{"formula": "NH₂/NH-terminated amorphous Si₃N₄ (4.3 NH₂/nm², 4.3 NH/nm²)", "case": "bis(acetylacetonato)dioxomolybdenum adsorbed on a full inhibitor layer of acetylacetone (enol) (bound by Hacac + NH2* → C5H7O2* + NH3; 3.4 per nm²), less one molecule per cell,, supercell area of 1.16 nm²", "xc": "rev-vdW-DF2//r²SCAN+rVV10", "remark": "not checked against measurements; crowded by its periodic images; one patch of a glass that a learned potential made; the slab has a lower form", "energy of molecular adsorption, with negative values meaning bound [eV]": -0.96}
{"formula": "amorphous SiO₂ with 4.1 OH per 100 Å² of surface", "case": "tricarbonyl(cycloheptatriene)molybdenum adsorbed on a full inhibitor layer of trimethoxy(propyl)silane (bound by Si(nPr)(OMe)3 + H* → SiC5H13O2* + CH4O; 2.8 per nm²), supercell area of 1.45 nm²", "xc": "rev-vdW-DF2//r²SCAN+rVV10", "remark": "not checked against measurements; one patch of a glass that a learned potential made; the slab has a lower form", "energy of molecular adsorption, with negative values meaning bound [eV]": -0.55}
{"formula": "Ru(0001) with O adatoms occupying 25% of the hcp hollow sites in a (2×2) array", "case": "MoF6 adsorbed, supercell area of 1.01 nm²", "xc": "optB88-vdW//r²SCAN+rVV10", "remark": "not checked against measurements", "energy of molecular adsorption, with negative values meaning bound [eV]": -0.80}
{"formula": "disordered RuO2 layer on Ru(0001), with 3.8 OH per nm² (a model of ruthenium's native oxide)", "case": "HfCl4 adsorbed on a full inhibitor layer of acetic acid (bound by AcOH + OH* → C2H3O2* + H2O; 3.8 per nm²), less one molecule per cell,, 1.57 nm² cell", "xc": "rev-vdW-DF2//r²SCAN+rVV10", "remark": "not checked against measurements; a better pose may have been missed; its electronic state is in doubt; one patch of a glass that a learned potential made; the reference layer relaxed to a lower form", "energy of molecular adsorption, with negative values meaning bound [eV]": -1.44}
{"formula": "amorphous Al₂O₃ with 7.2 OH per 100 Å² of surface", "case": "butylamine adsorbed, supercell area of 1.11 nm²", "xc": "rev-vdW-DF2//r²SCAN+rVV10", "remark": "not checked against measurements; one patch of a glass that a learned potential made; the slab has a lower form", "energy of molecular adsorption, with negative values meaning bound [eV]": -1.57}
{"formula": "clean cobalt (0001) surface", "case": "MoCl5 adsorbed on a full inhibitor layer of acetic acid (bound by AcOH → C2H3O2* + ½ H2; 6.8 per nm²), supercell area of 1.47 nm²", "xc": "optB88-vdW//r²SCAN+rVV10", "remark": "not checked against measurements; the adsorbed precursor is ionized, so this holds only at about one per cell", "energy of molecular adsorption, with negative values meaning bound [eV]": -1.52}
{"formula": "bare TiN(100) slab", "case": "bis(tert-butylimido)bis(dimethylamido)molybdenum adsorbed on a full inhibitor layer of aniline (bound by aniline → C6H6N* + ½ H2; 4.5 per nm²), less one molecule per cell,, supercell area of 1.78 nm²", "xc": "rev-vdW-DF2//r²SCAN+rVV10", "remark": "not checked against measurements", "energy of molecular adsorption, with negative values meaning bound [eV]": -0.63}
{"formula": "amorphous HfO₂ with 6.7 OH per 100 Å² of surface", "case": "HfCl4 adsorbed on a full inhibitor layer of butylphosphonic acid (bound by BuPO3H2 + OH* → PC4H10O3* + H2O; 3.3 per nm²), less one molecule per cell,, supercell area of 1.19 nm²", "xc": "optB88-vdW//r²SCAN+rVV10", "remark": "not checked against measurements; includes a rearrangement of the surface; one patch of a glass that a learned potential made", "energy of molecular adsorption, with negative values meaning bound [eV]": -1.82}
{"formula": "clean molybdenum (110) surface", "case": "tricarbonyl(trimethylenemethane)ruthenium adsorbed on a full inhibitor layer of pyridine (bound by pyridine → C5H4N* + ½ H2; 4.6 per nm²), less one molecule per cell,, supercell area of 1.54 nm²", "xc": "optB88-vdW//r²SCAN+rVV10", "remark": "not checked against measurements", "energy of molecular adsorption, with negative values meaning bound [eV]": -0.64}
{"formula": "clean tungsten (110) surface", "case": "trichloro(cyclopentadienyl)hafnium adsorbed on a full inhibitor layer of acetylacetone (enol) (bound by Hacac → C5H7O2* + ½ H2; 2.7 per nm²), supercell area of 1.48 nm²", "xc": "rev-vdW-DF2//r²SCAN+rVV10", "remark": "not checked against measurements", "energy of molecular adsorption, with negative values meaning bound [eV]": -0.48}
{"formula": "amorphous TiO₂ with 4.1 OH per 100 Å² of surface", "case": "H2 adsorbed on a full inhibitor layer of aniline (bound by aniline + OH* → C6H6N* + H2O; 2.7 per nm²), supercell area of 1.46 nm²", "xc": "r²SCAN+rVV10", "remark": "this method missed its lab check on layers' densities and losses; one patch of a glass that a learned potential made", "energy of molecular adsorption, with negative values meaning bound [eV]": -0.15}
{"formula": "bare Cu(111)", "case": "HfCl4 adsorbed on a full inhibitor layer of methanesulfonic acid (bound by MeSO3H → CH3SO3* + ½ H2; 5.4 per nm²), less one molecule per cell,, 1.48 nm² cell", "xc": "optB88-vdW//r²SCAN+rVV10", "remark": "not checked against measurements; the inhibitors move aside, over an unknown barrier; the reference layer relaxed to a lower form", "energy of molecular adsorption, with negative values meaning bound [eV]": -2.13}
{"formula": "wurtzite CoO(0001) with 5.7 bridging OH per nm² (a model of cobalt's native oxide)", "case": "MoCl5 adsorbed on a full inhibitor layer of acetylacetone (enol) (bound by Hacac + OH* → C5H7O2* + H2O; 2.8 per nm²), less one molecule per cell,, 1.40 nm² cell", "xc": "r²SCAN+rVV10", "remark": "not checked against measurements; a surface atom is drawn up, over an unknown barrier; includes a rearrangement of the surface", "energy of molecular adsorption, with negative values meaning bound [eV]": -4.58}
{"formula": "clean C54-TiSi₂(001)", "case": "HfCl4 adsorbed on a full inhibitor layer of acetic acid (bound by AcOH → C2H3O2* + H*; 3.2 per nm²), less one molecule per cell,, supercell area of 1.57 nm²", "xc": "rev-vdW-DF2//r²SCAN+rVV10", "remark": "not checked against measurements; the slab has a lower form", "energy of molecular adsorption, with negative values meaning bound [eV]": -2.23}
{"formula": "hydroxylated monoclinic ZrO2(-111), with 4.5 bridging OH per nm²", "case": "bis(ethylcyclopentadienyl)ruthenium adsorbed on a full inhibitor layer of 3-hexyne (bound by hexyne + H* → C6H11*; 3.0 per nm²), less one molecule per cell,, 1.33 nm² cell", "xc": "r²SCAN+rVV10", "remark": "not checked against measurements; the reference layer relaxed to a lower form", "energy of molecular adsorption, with negative values meaning bound [eV]": -0.80}